Simulation summary

compound, space group, method, remark, energy of mixing from CePd2Al8 and CePd2In8 in the C2/m structure [meV/atom]
CePd2Al7In, Cm, rVV10, doubtful: it includes the strain energy of another functional's geometry, 33.05